[r2SCAN and r2SCAN+rVV10] HfNI in R-3m: high-frequency dielectric constant = 6.35, ionic part of the relative permittivity = 4.64, RI = 2.52, birefringence Δn = 0.223, below-bandgap Fresnel reflectance = 0.186, electronic polarisability = 9.45 Å³ per formula unit
[DFT (r2SCAN)] Ta2Pt3Se8 in Pbam: high-frequency dielectric constant = 11.6, ionic part of the relative permittivity = 2.61, RI = 3.41, birefringence Δn = 0.312, below-bandgap Fresnel reflectance = 0.299, electronic polarisability = 56.5 Å³ per formula unit
[hybrid DFT (HSE06)] Dy(OH)2Cl in P21/m: high-frequency dielectric constant = 3.26, RI = 1.81, birefringence Δn = 0.056, below-bandgap Fresnel reflectance = 0.083, electronic polarisability = 7.08 Å³ per formula unit
[hybrid DFT (HSE06)] Ag2HgSiSe2S2 in C2: high-frequency dielectric constant = 6.81, RI = 2.61, birefringence Δn = 0.096, below-bandgap Fresnel reflectance = 0.199, electronic polarisability = 30.1 Å³ per formula unit
[DFT (r2SCAN)] NaLa2(CO3)3F in P-6m2: high-frequency dielectric constant = 2.98, ionic part of the relative permittivity = 6.89, RI = 1.73, birefringence Δn = 0.182, below-bandgap Fresnel reflectance = 0.071, electronic polarisability = 18.5 Å³ per formula unit
[hybrid DFT (HSE06)] BeP2O6 in C2221: high-frequency dielectric constant = 2.27, RI = 1.51, birefringence Δn = 0.017, below-bandgap Fresnel reflectance = 0.041, electronic polarisability = 8.08 Å³ per formula unit
[hybrid DFT (HSE06)] yellow-phase RbSnI3 in Pnma: high-frequency dielectric constant = 4.85, RI = 2.20, birefringence Δn = 0.186, below-bandgap Fresnel reflectance = 0.141, electronic polarisability = 27.7 Å³ per formula unit
[r2SCAN and r2SCAN+rVV10] As2S5 in Fdd2: high-frequency dielectric constant = 5.39, ionic part of the relative permittivity = 2.24, RI = 2.32, birefringence Δn = 0.623, below-bandgap Fresnel reflectance = 0.158, electronic polarisability = 27.3 Å³ per formula unit [observed: As2S5 (amorphous): refractive index = 2.2 (at 633 nm)]